First-principles data

| crystal | space group | method | result |
|---|---|---|---|
| Sr4GeTe5 | I4/mmm | DFT (PBEsol) | c13 9.75 GPa; c33 92.39 GPa; c44 13.65 GPa; Poisson's ratio (Hill) 0.251; longitudinal sound speed in the polycrystalline material 3.629 km s⁻¹; aggregate shear-wave velocity VS 2.092 km s⁻¹ |
| rhombohedral PdAgN2 | #166 | DFT (PBEsol) | c13 138.9 GPa; c33 411.0 GPa; c44 28.18 GPa; ħω_p (directional average) 3.894 eV; bare in-plane plasma frequency ωp,ab 3.961 eV; unscreened plasma frequency along c 3.756 eV |
| Rb3AuCl2 | I4/mmm | DFT (PBEsol) | c13 4.36 GPa; c33 34.49 GPa; c44 4.21 GPa; Poisson's ratio (Hill) 0.288; longitudinal sound speed in the polycrystalline material 2.455 km s⁻¹; aggregate shear-wave velocity VS 1.338 km s⁻¹ |
| LiVPd2 | P4/mmm | DFT (PBEsol) | c13 71.71 GPa; c33 86.57 GPa; c44 71.34 GPa; ħω_p (directional average) 5.384 eV; bare in-plane plasma frequency ωp,ab 5.421 eV; unscreened plasma frequency along c 5.310 eV |
| trigonal Hf2PtS2Se4 | #156 | r²SCAN+rVV10 | c13 12.48 GPa; c33 34.82 GPa; c44 13.17 GPa; Poisson's ratio (Hill) 0.217 |
| hexagonal SrCaOTe | #186 | HSE06 hybrid DFT | c13 31.38 GPa; c33 76.36 GPa; c44 24.46 GPa; Poisson's ratio (Hill) 0.311; longitudinal sound speed in the polycrystalline material 4.052 km s⁻¹; aggregate shear-wave velocity VS 2.122 km s⁻¹ |
| rhombohedral Li4CuBr5 | #160 | DFT (PBEsol) | c13 17.20 GPa; c33 38.54 GPa; c44 5.43 GPa; Poisson's ratio (Hill) 0.371; longitudinal sound speed in the polycrystalline material 3.196 km s⁻¹; aggregate shear-wave velocity VS 1.448 km s⁻¹ |
| SrGaAlS4 | P4/nbm | DFT (PBEsol) | c13 18.35 GPa; c33 115.9 GPa; c44 21.49 GPa; Poisson's ratio (Hill) 0.245; longitudinal sound speed in the polycrystalline material 4.666 km s⁻¹; aggregate shear-wave velocity VS 2.713 km s⁻¹ |